r2SCAN molecular dynamics gives the recoil ejection of Hf from the surface of hydroxylated monoclinic HfO₂(-111) with 2.3 terminal OH and 2.3 bridging OH per nm² (kick along the outward normal to the Hf atom, which has 6 Hf-O bonds to the surface and lies 2.28 Å below the highest atom, 1.31 nm² cell at 0 K, one trajectory after a recoil of 22.24 eV, the departing fragment being the kicked atoms with any ligands that hung on them, less any that have broken away) (remark: may be off, as the trajectory didn't conserve energy well) a F_restore on the departing fragment, t = 11.8 fs of 6.97 eV/Å, a F_restore on the departing fragment, t = 22.3 fs of 7.98 eV/Å, a F_restore on the departing fragment, t = 34.3 fs of 7.62 eV/Å, a F_restore on the departing fragment, t = 49.3 fs of 5.05 eV/Å, a F_restore on the departing fragment, t = 65.8 fs of 3.71 eV/Å and a F_restore on the departing fragment, t = 85.3 fs of 5.71 eV/Å.